Crystal, Space group, System, Method, Remark, Result
Si, -, "Au(Si)–Feᵢ complex, charge q = +1, electron spin 1, symmetry ≈ Cs", r2SCAN on HSE06 geometries, may be spin-contaminated, net unpaired spin on all gold atoms combined -0.14 electrons; net unpaired spin on all iron atoms combined 2.52 electrons; net unpaired spin on all silicon atoms combined -0.38 electrons
3C-SiC, F-43m, "Au on Si's site, 3C polytype, charge -2, spin 1/2, about Cs symmetry", PBEsol on HSE06 geometries, -, net unpaired spin on all gold atoms combined 0.19 electrons; net unpaired spin on all carbon atoms combined 0.68 electrons; net unpaired spin on all silicon atoms combined 0.13 electrons